## RaNi4O8 [R-3m, No. 166]
HSE06 results
computed energy band gap: 1.56 eV